Calculated properties

[DFT (PBEsol)] Ba₂RbSbO (P4/mmm, #123) (remark: doubtful: the gap is so narrow that the bands may be crossed or inverted): calculated lowest direct band-gap energy E_dir = 0.059 eV
[DFT (PBEsol)] InTl₄Br₃I₂ (C2/m, #12): average volume per atom = 37.3 Å3/atom
[DFT (PBEsol)] InKSe (Cmcm, #63), same cell size and shape as KAuSe: minimum optical phonon frequency ω_min at the Γ point (imaginary modes negative) = -77.75 cm-1
[r2SCAN meta-GGA] MgHf2C (P63/mmc): ρph(300 K) in the ab plane = 14.83 micro-ohm cm, phonon contribution to the c-axis resistivity at room temperature = 60.10 micro-ohm cm, electron-phonon coupling strength λ = 0.270, electronic mean free path at room temperature = 8.412 nm
[DFT-LDA] half-Heusler FeTaSb, biaxially strained by +1.6% in the (111) plane: strain energy Es = 8.250 meV atom⁻¹, average in-plane normal stress (+ tensile, − compressive) = 5.032 GPa
[HISS] ordered CdS₀.₂Se₀.₈ (R3m, #160): calculated band gap = 1.94 eV
[SevenNet-l3i5 (machine-learned potential)] MoTi₃CN₃ (Pmm2, #25): average volume per atom = 10.0 Å3/atom
[HSE06 hybrid DFT] CuInSe₂ (R3̄m, #166), same cell size and shape as YCuSe₂: calculated band gap = 0.71 eV [measured: unstrained CuInSe2 (chalcopyrite, I-42d): band gap 1.02 eV (300 K)]